Simulation summary

In₄AlP₄Sb (#44) / PBEsol / absorption edge at α = 10 μm⁻¹: 1.932 eV / optical reflectance for 589 nm light: 37.75 % / refractive index at 589 nm: 4.082 / optical extinction coefficient at a wavelength of 589 nm: 0.637 / refractive index at 193 nm: 1.031 / optical extinction coefficient at a wavelength of 193 nm: 2.359
trigonal Se (P3121), +1.5% shear strain between [11-20] and [0001] / rev-vdW-DF2 (remark: doubtful: it relaxed to a cell whose proportions differ from the given one's by over 8%) / absorption edge at α = 10 μm⁻¹: 1.098 eV / optical reflectance for 589 nm light: 56.43 % / refractive index at 589 nm: 5.984 / optical extinction coefficient at a wavelength of 589 nm: 2.481 / refractive index at 193 nm: 1.372 / optical extinction coefficient at a wavelength of 193 nm: 1.263 [observed: unstrained Se (P3121): refractive index = 3 (at 589 nm, in the basal plane, 298 K)]
CaTiP2O8 (C2/m), +1.2% biaxial strain in the (100) plane / r2SCAN / absorption edge at α = 10 μm⁻¹: 3.481 eV / optical reflectance for 589 nm light: 10.74 % / refractive index at 589 nm: 1.975 / optical extinction coefficient at a wavelength of 589 nm: 0.000 / refractive index at 193 nm: 1.690 / optical extinction coefficient at a wavelength of 193 nm: 0.436
Ag₃SnF₇ (#160) / r2SCAN / absorption edge at α = 10 μm⁻¹: 4.280 eV / optical reflectance for 589 nm light: 8.455 % / refractive index at 589 nm: 1.812 / optical extinction coefficient at a wavelength of 589 nm: 0.102 / refractive index at 193 nm: 1.692 / optical extinction coefficient at a wavelength of 193 nm: 0.267
Ag₂HgSiS₄ (#31), (001)-plane biaxial strain: -3% / r2SCAN / absorption edge at α = 10 μm⁻¹: 2.435 eV / optical reflectance for 589 nm light: 25.31 % / refractive index at 589 nm: 2.995 / optical extinction coefficient at a wavelength of 589 nm: 0.279 / refractive index at 193 nm: 2.152 / optical extinction coefficient at a wavelength of 193 nm: 1.597
SrPbSn₂O₆ (#121), (100)-plane biaxial strain: +1.5% / r2SCAN / absorption edge at α = 10 μm⁻¹: 3.971 eV / optical reflectance for 589 nm light: 15.21 % / refractive index at 589 nm: 2.278 / optical extinction coefficient at a wavelength of 589 nm: 0.000 / refractive index at 193 nm: 2.114 / optical extinction coefficient at a wavelength of 193 nm: 0.983
ordered Ba₀.₂₅Sr₀.₇₅O₂ (#25), +1.12% shear, axes [001] and [100] / PBEsol / absorption edge at α = 10 μm⁻¹: 5.426 eV / optical reflectance for 589 nm light: 8.641 % / refractive index at 589 nm: 1.833 / optical extinction coefficient at a wavelength of 589 nm: 0.000 / refractive index at 193 nm: 2.174 / optical extinction coefficient at a wavelength of 193 nm: 0.316
ScAl6GaN8 (P3m1) / MN15-L / absorption edge at α = 10 μm⁻¹: 4.481 eV / optical reflectance for 589 nm light: 13.88 % / refractive index at 589 nm: 2.187 / optical extinction coefficient at a wavelength of 589 nm: 0.000 / refractive index at 193 nm: 2.709 / optical extinction coefficient at a wavelength of 193 nm: 0.707
HfTi₂S₄Se₂ (#164), constrained to the HfZr₂S₄Se₂ lattice / r2SCAN+D3(BJ) / absorption edge at α = 10 μm⁻¹: 1.337 eV / optical reflectance for 589 nm light: 35.68 % / refractive index at 589 nm: 3.180 / optical extinction coefficient at a wavelength of 589 nm: 1.517 / refractive index at 193 nm: 1.734 / optical extinction coefficient at a wavelength of 193 nm: 1.519
K₃Ag₃SbAs (#160) / HISS / absorption edge at α = 10 μm⁻¹: 2.380 eV / optical reflectance for 589 nm light: 30.62 % / refractive index at 589 nm: 3.468 / optical extinction coefficient at a wavelength of 589 nm: 0.179 / refractive index at 193 nm: 0.949 / optical extinction coefficient at a wavelength of 193 nm: 1.382
AlSeCl (#59) / MS1 / absorption edge at α = 10 μm⁻¹: 4.018 eV / optical reflectance for 589 nm light: 16.56 % / refractive index at 589 nm: 2.372 / optical extinction coefficient at a wavelength of 589 nm: 0.000 / refractive index at 193 nm: 2.637 / optical extinction coefficient at a wavelength of 193 nm: 0.847
bismuth trisulfide (Bi₂S₃) (#11) / optPBE-vdW / absorption edge at α = 10 μm⁻¹: 1.976 eV / optical reflectance for 589 nm light: 42.04 % / refractive index at 589 nm: 4.604 / optical extinction coefficient at a wavelength of 589 nm: 0.609 / refractive index at 193 nm: 0.982 / optical extinction coefficient at a wavelength of 193 nm: 1.538
chalcopyrite CuBSe₂, (001)-plane biaxial strain: -4.5% / HSE06 / absorption edge at α = 10 μm⁻¹: 3.604 eV / optical reflectance for 589 nm light: 23.72 % / refractive index at 589 nm: 2.899 / optical extinction coefficient at a wavelength of 589 nm: 0.000 / refractive index at 193 nm: 2.392 / optical extinction coefficient at a wavelength of 193 nm: 1.862
cobaltic chloride (CoCl₃) (#148) / DD-RSH-CAM / absorption edge at α = 10 μm⁻¹: 4.665 eV / optical reflectance for 589 nm light: 13.42 % / refractive index at 589 nm: 2.156 / optical extinction coefficient at a wavelength of 589 nm: 0.000 / refractive index at 193 nm: 2.160 / optical extinction coefficient at a wavelength of 193 nm: 1.555
SrBi₂TiO₆ (#146) / r2SCAN / absorption edge at α = 10 μm⁻¹: 3.281 eV / optical reflectance for 589 nm light: 19.55 % / refractive index at 589 nm: 2.585 / optical extinction coefficient at a wavelength of 589 nm: 0.000 / refractive index at 193 nm: 2.094 / optical extinction coefficient at a wavelength of 193 nm: 1.752
Cs2PdMgBr6 (I4/mmm) / DD-r2SCANH / absorption edge at α = 10 μm⁻¹: 2.788 eV / optical reflectance for 589 nm light: 12.03 % / refractive index at 589 nm: 2.062 / optical extinction coefficient at a wavelength of 589 nm: 0.000 / refractive index at 193 nm: 1.764 / optical extinction coefficient at a wavelength of 193 nm: 0.273
HfSn₄S₄Se₆ (#156) / r2SCAN+rVV10 / absorption edge at α = 10 μm⁻¹: 2.142 eV / optical reflectance for 589 nm light: 32.30 % / refractive index at 589 nm: 3.578 / optical extinction coefficient at a wavelength of 589 nm: 0.429 / refractive index at 193 nm: 2.185 / optical extinction coefficient at a wavelength of 193 nm: 2.593
PbN3Cl (P21/m) / GW (G0W0@r2SCAN) / absorption edge at α = 10 μm⁻¹: 4.483 eV / optical reflectance for 589 nm light: 14.94 % / refractive index at 589 nm: 2.260 / optical extinction coefficient at a wavelength of 589 nm: 0.000 / refractive index at 193 nm: 2.308 / optical extinction coefficient at a wavelength of 193 nm: 1.665
TiSHI (#160) / mBJ / absorption edge at α = 10 μm⁻¹: 1.701 eV / optical reflectance for 589 nm light: 36.23 % / refractive index at 589 nm: 3.910 / optical extinction coefficient at a wavelength of 589 nm: 0.644 / refractive index at 193 nm: 1.535 / optical extinction coefficient at a wavelength of 193 nm: 1.338
CrRuP (#62), under 2.5 GPa pressure / PBEsol / absorption edge at α = 10 μm⁻¹: 0.719 eV / optical reflectance for 589 nm light: 60.63 % / refractive index at 589 nm: 4.061 / optical extinction coefficient at a wavelength of 589 nm: 3.956 / refractive index at 193 nm: 1.914 / optical extinction coefficient at a wavelength of 193 nm: 2.119
chalcopyrite magnesium silicon arsenide / r2SCAN / absorption edge at α = 10 μm⁻¹: 2.611 eV / optical reflectance for 589 nm light: 31.26 % / refractive index at 589 nm: 3.536 / optical extinction coefficient at a wavelength of 589 nm: 0.007 / refractive index at 193 nm: 1.617 / optical extinction coefficient at a wavelength of 193 nm: 2.451
NaZrPO₅ (#15), (001)-plane biaxial strain: +3.6% / HSE06 / absorption edge at α = 10 μm⁻¹: 6.348 eV / optical reflectance for 589 nm light: 7.042 % / refractive index at 589 nm: 1.722 / optical extinction coefficient at a wavelength of 589 nm: 0.000 / refractive index at 193 nm: 2.467
InB4N5 (Imm2) / r2SCAN / absorption edge at α = 10 μm⁻¹: 4.490 eV / optical reflectance for 589 nm light: 16.11 % / refractive index at 589 nm: 2.341 / optical extinction coefficient at a wavelength of 589 nm: 0.000 / refractive index at 193 nm: 2.517 / optical extinction coefficient at a wavelength of 193 nm: 0.387
SrTaNO2 (Pmc21), -1% uniaxial strain along [010] / HSE06 / absorption edge at α = 10 μm⁻¹: 3.900 eV / optical reflectance for 589 nm light: 16.98 % / refractive index at 589 nm: 2.402 / optical extinction coefficient at a wavelength of 589 nm: 0.001 / refractive index at 193 nm: 2.277 / optical extinction coefficient at a wavelength of 193 nm: 0.949
SbGaO2Se (P4mm), -0.75% biaxial strain in the (001) plane / r2SCAN / absorption edge at α = 10 μm⁻¹: 2.424 eV / optical reflectance for 589 nm light: 30.36 % / refractive index at 589 nm: 3.453 / optical extinction coefficient at a wavelength of 589 nm: 0.050 / refractive index at 193 nm: 1.824 / optical extinction coefficient at a wavelength of 193 nm: 1.857
MnTi3O8 (R-3m) / HSE06 / absorption edge at α = 10 μm⁻¹: 4.065 eV / optical reflectance for 589 nm light: 17.93 % / refractive index at 589 nm: 2.469 / optical extinction coefficient at a wavelength of 589 nm: 0.000 / refractive index at 193 nm: 2.307 / optical extinction coefficient at a wavelength of 193 nm: 1.812
stannite Cu₂HgSnS₄, under 6 GPa pressure / GW (G0W0@HSE06) / absorption edge at α = 10 μm⁻¹: 1.894 eV / optical reflectance for 589 nm light: 30.11 % / refractive index at 589 nm: 3.281 / optical extinction coefficient at a wavelength of 589 nm: 0.673 / refractive index at 193 nm: 2.248 / optical extinction coefficient at a wavelength of 193 nm: 1.676
RaPtCl₆ (#166), (0001)-plane biaxial strain: -0.75% / HSE06 / absorption edge at α = 10 μm⁻¹: 3.606 eV / optical reflectance for 589 nm light: 12.45 % / refractive index at 589 nm: 2.091 / optical extinction coefficient at a wavelength of 589 nm: 0.000 / refractive index at 193 nm: 1.658 / optical extinction coefficient at a wavelength of 193 nm: 0.693
AlNbF₈ (#38) / TASK / absorption edge at α = 10 μm⁻¹: 7.190 eV / optical reflectance for 589 nm light: 3.161 % / refractive index at 589 nm: 1.433 / optical extinction coefficient at a wavelength of 589 nm: 0.000 / refractive index at 193 nm: 1.619 / optical extinction coefficient at a wavelength of 193 nm: 0.037
MgCd3SeTe3 (P3m1), -1.2% biaxial strain in the (0001) plane / PBEsol / absorption edge at α = 10 μm⁻¹: 2.443 eV / optical reflectance for 589 nm light: 26.88 % / refractive index at 589 nm: 3.106 / optical extinction coefficient at a wavelength of 589 nm: 0.362 / refractive index at 193 nm: 1.456 / optical extinction coefficient at a wavelength of 193 nm: 2.204
SiBr4 (C2/c) / DD-r2SCANH / absorption edge at α = 10 μm⁻¹: 7.702 eV / optical reflectance for 589 nm light: 6.585 % / refractive index at 589 nm: 1.690 / optical extinction coefficient at a wavelength of 589 nm: 0.000 / refractive index at 193 nm: 1.920 / optical extinction coefficient at a wavelength of 193 nm: 0.000
ordered Ga₀.₈Al₀.₂P (#119), under 6 GPa pressure / r2SCAN / absorption edge at α = 10 μm⁻¹: 3.424 eV / optical reflectance for 589 nm light: 28.07 % / refractive index at 589 nm: 3.254 / optical extinction coefficient at a wavelength of 589 nm: 0.005 / optical extinction coefficient at a wavelength of 193 nm: 3.164